First-principles data

Compound; Case; Method; Closest bonding distance of adsorbate Hf to surface P [angstrom]; Largest-magnitude change in Hf-N bond length on adsorption (signed) [angstrom]; Largest-magnitude change in C-N bond length on adsorption (signed) [angstrom]; Largest-magnitude change in C-H bond length on adsorption (signed) [angstrom]
Hf(NMe2)4 adsorbed on InP(100)-(2×2), ending in P dimers with one H each; coverage 0.72 per nm², intact; r²SCAN+rVV10; 2.99; 0.041; -0.013; 0.011